{"compound": "LaCo2Ge2", "space_group": "I4/mmm", "method": "r2SCAN+DMFT at 600 K with a fixed double counting, paramagnetic, with an assumed rate for phonons", "remark": "with mostly assumed scattering", "DMFT-calculated specific electrical resistance at 600 K [uOhm cm]": 51.6, "paramagnetic DMFT Seebeck coefficient at 600 K [uV/K]": 0.0}
{"compound": "Sc6Pd5", "space_group": "Immm", "method": "r2SCAN+DMFT at 600 K with a fixed double counting, paramagnetic, with an assumed rate for phonons", "remark": "with mostly assumed scattering", "DMFT-calculated specific electrical resistance at 600 K [uOhm cm]": 48, "DFT+DMFT thermopower S(600 K) [uV/K]": 11.6}
{"compound": "MnCo", "space_group": "Pm-3m", "method": "r2SCAN+DMFT at 600 K with a fixed double counting, paramagnetic, with an assumed rate for phonons", "DMFT-calculated specific electrical resistance at 600 K [uOhm cm]": 103, "paramagnetic DMFT Seebeck coefficient at 600 K [uV/K]": 19}
{"compound": "Fe2Co3Al", "space_group": "P-3m1", "system": "double counting: fixed, bands: r2scan, kelvin: 600", "method": "r2SCAN+DMFT at 600 K with a fixed double counting, paramagnetic, with an assumed rate for phonons", "DMFT-calculated specific electrical resistance at 600 K [uOhm cm]": 171, "paramagnetic DMFT Seebeck coefficient at 600 K [uV/K]": -17}
{"compound": "Co5Ga6", "space_group": "Immm", "method": "r2SCAN+DMFT at 600 K with a fixed double counting, paramagnetic, with an assumed rate for phonons", "remark": "with mostly assumed scattering", "DMFT-calculated specific electrical resistance at 600 K [uOhm cm]": 56, "DFT+DMFT thermopower S(600 K) [uV/K]": -6.4}
{"compound": "MnFeB", "space_group": "C2/m", "method": "r2SCAN+DMFT at 600 K with a fixed double counting, paramagnetic, with an assumed rate for phonons", "DMFT-calculated specific electrical resistance at 600 K [uOhm cm]": 73, "paramagnetic DMFT Seebeck coefficient at 600 K [uV/K]": 1}
{"compound": "Fe2Co3Si", "space_group": "Cmmm", "method": "r2SCAN+DMFT at 600 K with a fixed double counting, paramagnetic, with an assumed rate for phonons", "DMFT-calculated specific electrical resistance at 600 K [uOhm cm]": 140.5, "paramagnetic DMFT Seebeck coefficient at 600 K [uV/K]": -18}
{"compound": "VCo4Be3", "space_group": "R-3m", "system": "double counting: fixed, bands: r2scan, kelvin: 600", "method": "r2SCAN+DMFT at 600 K with a fixed double counting, paramagnetic, with an assumed rate for phonons", "remark": "with mostly assumed scattering", "DMFT-calculated specific electrical resistance at 600 K [uOhm cm]": 58.4, "paramagnetic DMFT Seebeck coefficient at 600 K [uV/K]": 9}
{"compound": "NbV2S", "space_group": "I-42m", "system": "double counting: fixed, bands: r2scan, kelvin: 600", "method": "r2SCAN+DMFT at 600 K with a fixed double counting, paramagnetic, with an assumed rate for phonons", "remark": "with mostly assumed scattering", "DMFT-calculated specific electrical resistance at 600 K [uOhm cm]": 122, "DFT+DMFT thermopower S(600 K) [uV/K]": -6.8}
{"compound": "Fe4CoSi", "space_group": "P4/mmm", "method": "r2SCAN+DMFT at 600 K with a fixed double counting, paramagnetic, with an assumed rate for phonons", "DMFT-calculated specific electrical resistance at 600 K [uOhm cm]": 139, "DFT+DMFT thermopower S(600 K) [uV/K]": 6.7}
{"compound": "LuFeC2", "space_group": "Amm2", "method": "r2SCAN+DMFT at 600 K with a fixed double counting, paramagnetic, with an assumed rate for phonons", "remark": "with mostly assumed scattering", "DMFT-calculated specific electrical resistance at 600 K [uOhm cm]": 90, "DFT+DMFT thermopower S(600 K) [uV/K]": -0.3}
{"compound": "Tc3Fe13", "space_group": "Amm2", "method": "r2SCAN+DMFT at 600 K with a fixed double counting, paramagnetic, with an assumed rate for phonons", "DMFT-calculated specific electrical resistance at 600 K [uOhm cm]": 61, "DFT+DMFT thermopower S(600 K) [uV/K]": 2.1}
{"compound": "Sc3CoGa5", "space_group": "Amm2", "method": "r2SCAN+DMFT at 600 K with a fixed double counting, paramagnetic, with an assumed rate for phonons", "remark": "with mostly assumed scattering", "DMFT-calculated specific electrical resistance at 600 K [uOhm cm]": 117, "DFT+DMFT thermopower S(600 K) [uV/K]": 7.3}
{"compound": "La2MgNi9", "space_group": "R3m", "method": "r2SCAN+DMFT at 600 K with a fixed double counting, paramagnetic, with an assumed rate for phonons", "remark": "with mostly assumed scattering", "DMFT-calculated specific electrical resistance at 600 K [uOhm cm]": 97}
{"compound": "Nd2Fe15Co2", "space_group": "R-3m", "method": "r2SCAN+DMFT at 600 K with a fixed double counting, paramagnetic, with an assumed rate for phonons", "DMFT-calculated specific electrical resistance at 600 K [uOhm cm]": 97}
{"compound": "La16Ni8O33", "space_group": "I-4", "method": "r2SCAN+DMFT at 600 K, paramagnetic, with an assumed rate for phonons", "DMFT-calculated specific electrical resistance at 600 K [uOhm cm]": 2541}
{"compound": "TmMn6Ga2Sn4", "space_group": "P6/mmm", "method": "r2SCAN+DMFT at 600 K with a fixed double counting, paramagnetic, with an assumed rate for phonons", "DMFT-calculated specific electrical resistance at 600 K [uOhm cm]": 235, "DFT+DMFT thermopower S(600 K) [uV/K]": -2.2}
{"compound": "Y3ThMn4Si4", "space_group": "P4mm", "method": "r2SCAN+DMFT at 600 K with a fixed double counting, paramagnetic, with an assumed rate for phonons", "DMFT-calculated specific electrical resistance at 600 K [uOhm cm]": 188, "DFT+DMFT thermopower S(600 K) [uV/K]": -2.2}
{"compound": "Fe2Co3Ge", "space_group": "P-3m1", "system": "double counting: fixed, bands: r2scan, kelvin: 600", "method": "r2SCAN+DMFT at 600 K with a fixed double counting, paramagnetic, with an assumed rate for phonons", "DMFT-calculated specific electrical resistance at 600 K [uOhm cm]": 156, "paramagnetic DMFT Seebeck coefficient at 600 K [uV/K]": -23}
{"compound": "FeCo4Ga", "space_group": "C2/m", "method": "r2SCAN+DMFT at 600 K with a fixed double counting, paramagnetic, with an assumed rate for phonons", "DMFT-calculated specific electrical resistance at 600 K [uOhm cm]": 105, "DFT+DMFT thermopower S(600 K) [uV/K]": -5.4}
{"compound": "NbMn2", "space_group": "P63/mmc", "method": "r2SCAN+DMFT at 600 K with a fixed double counting, paramagnetic, with an assumed rate for phonons", "DMFT-calculated specific electrical resistance at 600 K [uOhm cm]": 88}
{"compound": "Ni3Zn5", "space_group": "Cmmm", "method": "r2SCAN+DMFT at 600 K with a fixed double counting, paramagnetic, with an assumed rate for phonons", "remark": "with mostly assumed scattering", "DMFT-calculated specific electrical resistance at 600 K [uOhm cm]": 18}
{"compound": "MnNi3Ge2", "space_group": "P63/mmc", "method": "r2SCAN+DMFT at 600 K with a fixed double counting, paramagnetic, with an assumed rate for phonons", "DMFT-calculated specific electrical resistance at 600 K [uOhm cm]": 108, "DFT+DMFT thermopower S(600 K) [uV/K]": 16.3}
{"compound": "Cr5Se8", "space_group": "C2/m", "method": "r2SCAN+DMFT at 600 K with a fixed double counting, paramagnetic, with an assumed rate for phonons", "DMFT-calculated specific electrical resistance at 600 K [uOhm cm]": 564, "DFT+DMFT thermopower S(600 K) [uV/K]": 51.5}